Relaxed structures from a DFT study of OOH adsorbed on Ru(0001) precovered with 1.9 chd per nm²

They can include metastable forms and reference structures, such as a clean host or a free molecule. Learned potentials proposed many of the starting structures, and made any amorphous part.

A slab (C18H25O2Ru100), relaxed in rev-vdW-DF2 with the first 50 atoms held:
145
Lattice="13.5531 0 0 -6.7765 11.7373 0 0 0 22.5" pbc="T T F"
Ru 0 1.565 6
Ru 2.711 1.565 6
Ru 5.421 1.565 6
Ru 8.132 1.565 6
Ru 10.842 1.565 6
Ru -1.355 3.912 6
Ru 1.355 3.912 6
Ru 4.066 3.912 6
Ru 6.777 3.912 6
Ru 9.487 3.912 6
Ru -2.711 6.26 6
Ru 0 6.26 6
Ru 2.711 6.26 6
Ru 5.421 6.26 6
Ru 8.132 6.26 6
Ru -4.066 8.607 6
Ru -1.355 8.607 6
Ru 1.355 8.607 6
Ru 4.066 8.607 6
Ru 6.776 8.607 6
Ru -5.421 10.955 6
Ru -2.711 10.955 6
Ru 0 10.955 6
Ru 2.711 10.955 6
Ru 5.421 10.955 6
Ru 1.355 0.782 8.138
Ru 4.066 0.782 8.138
Ru 6.777 0.782 8.138
Ru 9.487 0.782 8.138
Ru 12.198 0.782 8.138
Ru 0 3.13 8.138
Ru 2.711 3.13 8.138
Ru 5.421 3.13 8.138
Ru 8.132 3.13 8.138
Ru 10.843 3.13 8.138
Ru -1.355 5.477 8.138
Ru 1.355 5.477 8.138
Ru 4.066 5.477 8.138
Ru 6.777 5.477 8.138
Ru 9.487 5.477 8.138
Ru -2.711 7.825 8.138
Ru 0 7.825 8.138
Ru 2.711 7.825 8.138
Ru 5.421 7.825 8.138
Ru 8.132 7.825 8.138
Ru -4.066 10.172 8.138
Ru -1.355 10.172 8.138
Ru 1.355 10.172 8.138
Ru 4.066 10.172 8.138
Ru 6.777 10.172 8.138
Ru 5.417 10.957 10.245
Ru 0.018 1.556 10.277
Ru 2.707 1.567 10.269
Ru 5.427 1.575 10.286
Ru 8.131 1.563 10.259
Ru 10.847 1.572 10.273
Ru -1.35 3.91 10.264
Ru 1.366 3.908 10.277
Ru 4.08 3.907 10.286
Ru 6.781 3.92 10.271
Ru 9.487 3.917 10.282
Ru 8.115 6.246 10.278
Ru -2.699 6.254 10.257
Ru -0.002 6.273 10.279
Ru 2.702 6.266 10.278
Ru 5.428 6.263 10.254
Ru -4.056 8.617 10.273
Ru -1.344 8.604 10.265
Ru 1.353 8.593 10.258
Ru 4.075 8.604 10.271
Ru 6.778 8.615 10.279
Ru -5.415 10.946 10.257
Ru 0.019 10.947 10.283
Ru 2.705 10.945 10.271
Ru -2.72 10.957 10.284
Ru 6.746 0.736 12.319
Ru 4.113 0.785 12.309
Ru 12.216 0.781 12.326
Ru 2.703 3.149 12.328
Ru 0.003 3.152 12.32
Ru -1.332 5.409 12.321
Ru 1.339 5.435 12.321
Ru 4.043 5.51 12.326
Ru 9.524 5.555 12.336
Ru -2.741 7.794 12.331
Ru 2.745 7.846 12.332
Ru 5.412 7.834 12.311
Ru 8.112 7.829 12.294
Ru -4.04 10.193 12.343
Ru -1.374 10.183 12.318
Ru 4.097 10.187 12.296
Ru 9.494 0.835 12.365
Ru 5.427 3.082 12.45
Ru 8.201 3.081 12.367
Ru 10.812 3.134 12.394
Ru 1.414 0.796 12.451
Ru 6.763 5.498 12.467
Ru -0.018 7.795 12.473
Ru 1.411 10.197 12.452
Ru 6.74 10.155 12.472
O 9.543 2.32 13.773
O -3.746 6.855 14.035
H 11.934 1.015 14.184
H 3.852 5.866 14.195
H -1.642 10.094 14.249
C 1.845 8.975 14.369
C -5.046 11.236 14.369
C 6.527 3.298 14.45
C 7.011 4.679 14.529
C 0.874 7.888 14.503
H 2.905 8.717 14.549
C 7.443 10.244 14.524
H -4.011 10.875 14.542
C 1.455 0.896 14.619
C 5.128 3.024 14.627
C 6.085 5.765 14.588
C -0.519 8.18 14.604
C 1.432 10.339 14.618
C 6.077 10.68 14.556
H 7.255 2.51 14.676
H -3.138 6.431 14.673
H 1.243 6.91 14.829
C 12.533 0.381 14.933
H 2.314 1.502 14.928
H 4.889 1.995 14.924
H 8.041 4.834 14.857
H 7.719 9.257 14.906
H 5.354 9.943 14.921
H 2.23 11.032 14.912
C 4.634 5.504 14.956
H 6.488 6.715 14.953
H -1.142 7.365 14.983
C -0.973 9.571 15.012
H 3.228 3.885 15.229
H -0.05 2.276 15.326
H -0.193 11.565 15.347
C 0.188 1.2 15.389
C 4.31 4.066 15.359
C 0.157 10.52 15.415
H 11.765 0.364 15.729
H 4.357 6.193 15.776
H -1.698 9.477 15.842
H 4.523 3.946 16.442
H 0.377 0.975 16.459
H 0.402 10.339 16.481

A slab (C18H25O2Ru100), relaxed in rev-vdW-DF2 with the first 50 atoms held:
145
Lattice="13.5531 0 0 -6.7765 11.7373 0 0 0 22.5" pbc="T T F"
Ru 0 1.565 6
Ru 2.711 1.565 6
Ru 5.421 1.565 6
Ru 8.132 1.565 6
Ru 10.842 1.565 6
Ru -1.355 3.912 6
Ru 1.355 3.912 6
Ru 4.066 3.912 6
Ru 6.777 3.912 6
Ru 9.487 3.912 6
Ru -2.711 6.26 6
Ru 0 6.26 6
Ru 2.711 6.26 6
Ru 5.421 6.26 6
Ru 8.132 6.26 6
Ru -4.066 8.607 6
Ru -1.355 8.607 6
Ru 1.355 8.607 6
Ru 4.066 8.607 6
Ru 6.776 8.607 6
Ru -5.421 10.955 6
Ru -2.711 10.955 6
Ru 0 10.955 6
Ru 2.711 10.955 6
Ru 5.421 10.955 6
Ru 1.355 0.782 8.138
Ru 4.066 0.782 8.138
Ru 6.777 0.782 8.138
Ru 9.487 0.782 8.138
Ru 12.198 0.782 8.138
Ru 0 3.13 8.138
Ru 2.711 3.13 8.138
Ru 5.421 3.13 8.138
Ru 8.132 3.13 8.138
Ru 10.843 3.13 8.138
Ru -1.355 5.477 8.138
Ru 1.355 5.477 8.138
Ru 4.066 5.477 8.138
Ru 6.777 5.477 8.138
Ru 9.487 5.477 8.138
Ru -2.711 7.825 8.138
Ru 0 7.825 8.138
Ru 2.711 7.825 8.138
Ru 5.421 7.825 8.138
Ru 8.132 7.825 8.138
Ru -4.066 10.172 8.138
Ru -1.355 10.172 8.138
Ru 1.355 10.172 8.138
Ru 4.066 10.172 8.138
Ru 6.777 10.172 8.138
Ru 8.136 1.567 10.239
Ru -0.006 6.258 10.245
Ru -5.421 10.958 10.241
Ru -0.001 1.566 10.26
Ru 2.713 1.563 10.283
Ru 5.421 1.553 10.26
Ru 10.844 1.573 10.271
Ru -1.365 3.914 10.279
Ru 1.353 3.908 10.282
Ru 4.071 3.913 10.274
Ru 6.763 3.902 10.281
Ru 9.496 3.91 10.281
Ru -2.714 6.262 10.261
Ru 2.706 6.28 10.284
Ru 5.42 6.26 10.264
Ru 8.129 6.266 10.274
Ru -4.085 8.599 10.284
Ru -1.352 8.605 10.282
Ru 1.346 8.609 10.265
Ru 4.063 8.597 10.279
Ru 6.771 8.615 10.268
Ru -2.699 10.961 10.291
Ru 0.003 10.96 10.282
Ru 2.71 10.952 10.282
Ru 5.439 10.952 10.282
Ru 9.514 0.745 12.309
Ru 1.355 0.811 12.318
Ru 12.188 0.789 12.318
Ru 0.017 3.113 12.322
Ru 2.672 3.139 12.313
Ru 8.139 3.139 12.325
Ru 6.773 5.449 12.307
Ru -1.381 5.502 12.315
Ru 1.351 5.454 12.328
Ru 4.072 5.483 12.318
Ru 9.498 5.491 12.32
Ru -2.722 7.817 12.326
Ru 5.427 7.777 12.348
Ru -1.369 10.148 12.313
Ru -4.038 10.191 12.329
Ru 1.395 10.186 12.345
Ru 4.088 10.214 12.302
Ru 4.033 0.797 12.353
Ru 5.373 3.144 12.44
Ru 10.867 3.147 12.421
Ru 6.812 0.748 12.452
Ru -0.053 7.806 12.477
Ru 8.124 7.778 12.451
Ru 2.752 7.856 12.453
Ru 6.778 10.223 12.469
H 8.447 3.386 14.151
H 1.34 5.162 14.214
H -3.817 10.357 14.228
C 5.101 1.829 14.357
O 11.003 2.946 14.359
C 6.803 8.153 14.357
C 1.75 8.807 14.353
C 6.177 0.851 14.517
C 7.535 1.299 14.533
H 4.065 1.459 14.523
H -2.737 4.876 14.488
H 5.985 7.416 14.514
C 0.359 8.392 14.523
C 6.458 9.567 14.514
H 1.97 9.885 14.516
C 5.359 3.227 14.611
C 0.038 7 14.58
C 8.153 7.711 14.624
C 2.817 7.866 14.62
C -6.057 10.548 14.575
H 8.28 0.578 14.884
C 7.845 2.738 14.896
H 4.492 3.819 14.927
H 8.262 6.663 14.927
H -0.964 6.752 14.943
H 3.763 8.314 14.946
H -0.358 9.135 14.887
H 5.453 9.817 14.87
H -6.357 11.54 14.924
H -0.862 11.6 14.908
C 1.112 6 14.967
C -4.655 10.125 14.977
O 10.862 4.175 15.196
H 6.858 4.623 15.302
C 6.633 3.544 15.364
H 3.24 5.882 15.361
C 2.432 6.632 15.409
H -3.471 8.348 15.352
C -4.527 8.664 15.411
H 8.636 2.736 15.666
H 0.706 5.357 15.77
H -4.318 10.791 15.794
H 6.462 3.319 16.438
H 2.336 6.926 16.475
H -4.821 8.59 16.478

A slab (C18H25O2Ru100), relaxed in rev-vdW-DF2 with the first 50 atoms held:
145
Lattice="13.5531 0 0 -6.7765 11.7373 0 0 0 22.5" pbc="T T F"
Ru 0 1.565 6
Ru 2.711 1.565 6
Ru 5.421 1.565 6
Ru 8.132 1.565 6
Ru 10.842 1.565 6
Ru -1.355 3.912 6
Ru 1.355 3.912 6
Ru 4.066 3.912 6
Ru 6.777 3.912 6
Ru 9.487 3.912 6
Ru -2.711 6.26 6
Ru 0 6.26 6
Ru 2.711 6.26 6
Ru 5.421 6.26 6
Ru 8.132 6.26 6
Ru -4.066 8.607 6
Ru -1.355 8.607 6
Ru 1.355 8.607 6
Ru 4.066 8.607 6
Ru 6.776 8.607 6
Ru -5.421 10.955 6
Ru -2.711 10.955 6
Ru 0 10.955 6
Ru 2.711 10.955 6
Ru 5.421 10.955 6
Ru 1.355 0.782 8.138
Ru 4.066 0.782 8.138
Ru 6.777 0.782 8.138
Ru 9.487 0.782 8.138
Ru 12.198 0.782 8.138
Ru 0 3.13 8.138
Ru 2.711 3.13 8.138
Ru 5.421 3.13 8.138
Ru 8.132 3.13 8.138
Ru 10.843 3.13 8.138
Ru -1.355 5.477 8.138
Ru 1.355 5.477 8.138
Ru 4.066 5.477 8.138
Ru 6.777 5.477 8.138
Ru 9.487 5.477 8.138
Ru -2.711 7.825 8.138
Ru 0 7.825 8.138
Ru 2.711 7.825 8.138
Ru 5.421 7.825 8.138
Ru 8.132 7.825 8.138
Ru -4.066 10.172 8.138
Ru -1.355 10.172 8.138
Ru 1.355 10.172 8.138
Ru 4.066 10.172 8.138
Ru 6.777 10.172 8.138
Ru -0.009 1.556 10.25
Ru 8.139 1.562 10.248
Ru 2.712 1.561 10.278
Ru 5.431 1.562 10.27
Ru 10.849 1.574 10.279
Ru -1.352 3.907 10.281
Ru 1.356 3.914 10.263
Ru 4.06 3.906 10.286
Ru 6.774 3.909 10.286
Ru 9.493 3.909 10.279
Ru -2.721 6.26 10.278
Ru 0.003 6.257 10.279
Ru 2.708 6.263 10.251
Ru 5.419 6.272 10.284
Ru 8.13 6.263 10.255
Ru -4.071 8.602 10.258
Ru -1.356 8.604 10.271
Ru 1.357 8.61 10.271
Ru 4.058 8.613 10.255
Ru 6.777 8.603 10.265
Ru -5.429 10.942 10.29
Ru -2.701 10.961 10.293
Ru 0.008 10.958 10.284
Ru 2.699 10.961 10.278
Ru 5.412 10.959 10.268
Ru 1.364 0.754 12.328
Ru 4.061 0.773 12.324
Ru 9.489 0.768 12.325
Ru 12.191 0.762 12.331
Ru 5.441 3.138 12.319
Ru 8.113 3.176 12.315
Ru -1.392 5.526 12.323
Ru 4.056 5.469 12.325
Ru 6.773 5.461 12.333
Ru 9.476 5.501 12.328
Ru -2.704 7.803 12.329
Ru 0.006 7.807 12.32
Ru 2.699 7.803 12.316
Ru -4.042 10.188 12.322
Ru -1.386 10.164 12.342
Ru 4.051 10.177 12.313
Ru 6.781 0.818 12.447
Ru 0.018 3.14 12.355
Ru 2.734 3.109 12.389
Ru 10.83 3.143 12.407
Ru 1.307 5.499 12.381
Ru 5.388 7.812 12.397
Ru 8.185 7.853 12.381
Ru 6.79 10.156 12.379
Ru 1.322 10.123 12.479
H -1.613 9.967 14.229
O 10.631 2.88 14.339
C 8.114 0.449 14.399
C 0.432 3.584 14.443
H 3.823 5.194 14.378
H 6.661 5.819 14.413
C 1.576 2.704 14.477
C 0.757 5.039 14.455
C 8.117 8.526 14.465
C 5.698 9.045 14.49
C 7.045 9.563 14.462
C 1.665 10.774 14.543
C 6.756 0.893 14.621
H 8.931 1.176 14.573
C 2.923 3.195 14.567
H 10.69 4.802 14.58
C 5.418 7.638 14.575
C 0.623 9.797 14.598
H 1.402 1.636 14.686
H -0.137 5.63 14.72
H -4.458 8.975 14.717
H 4.886 9.75 14.717
H 6.656 1.943 14.92
H 3.664 2.444 14.866
H -0.488 3.241 14.935
H 4.393 7.407 14.887
H 2.675 10.521 14.875
H 0.915 8.803 14.95
C -0.781 10.221 14.982
H 7.216 10.513 14.987
C 3.185 4.594 15.097
C 6.476 6.689 15.115
O 10.742 4.056 15.235
H 4.806 0.26 15.316
C 1.91 5.379 15.405
H 2.118 6.462 15.402
H 8.626 6.628 15.417
C 7.811 7.369 15.419
C -0.914 11.686 15.397
H -1.129 9.562 15.799
H 3.83 4.533 15.994
H 6.088 6.184 16.019
H 1.582 5.117 16.432
H 7.757 7.79 16.445
H 6.137 0.033 16.468
